Computed values

| crystal | symmetry | system | theory | surface energy γ [J m⁻²] |
|---|---|---|---|---|
| TiVGeC | P6<sub>3</sub>mc | (10-11) surface plane | r2SCAN meta-GGA | 2.00 |